Computed values

Calculations on the band of the Hf-N stretch of N bonded to two C and Hf (mixed with the skeletal bend at N bonded to two C and Hf; the lower in wavenumber of 2 such; one mode per cell) at the reacting site before the step O-Hf(C5H5)(NMe2)2* → O-HfH(C5H5)(NMe2)* + MeN=CH2 (earlier: HfCp(NMe2)3 binds at O-H and loses NMe2 as HNMe2) on α-cristobalite SiO2(101) with 4.9 single silanols per nm² (1.6 nm² cell) with r²SCAN+rVV10 (remark: such values missed their lab check in r2SCAN+rVV10) yield a harmonic frequency of 498 cm⁻¹ and a harmonic wavenumber after deuteration (H → D) of 438 cm⁻¹.